First-principles data

crystal  system  functional  remark  result
elementary step *H₂O + *O → 2 *OH over Ru(101̄1)  -  harmonic transition-state theory on rev-vdW-DF2  this method missed its lab check on barriers  log10 of the forward reaction rate per site in s⁻¹ at unit coverages and 200 °C 8.0; log10 of the forward reaction rate per site in s⁻¹ at unit coverages and 300 °C 8.6; log10 of the forward reaction rate per site in s⁻¹ at unit coverages and 400 °C 9.0; log10 of the reverse rate constant in s⁻¹ at 300 °C, per site at unit coverages 7.5
the reaction Ru(C6H6)(chd)(g) + SiH3CH3(g) → RuSi(s) + 13/6 C6H6(g) + 7/2 H2(g)  chd: 1,3-cyclohexadiene  r²SCAN+rVV10//rev-vdW-DF2  this method missed its lab check, putting depositions too far uphill  ΔEel for the reaction -1.43 eV; reaction Gibbs energy at 200 °C with all gaseous species at partial pressures of 1 bar -3.95 eV; reaction Gibbs energy at 300 °C with all gaseous species at partial pressures of 1 bar -4.38 eV; reaction Gibbs energy at 400 °C with all gaseous species at partial pressures of 1 bar -4.81 eV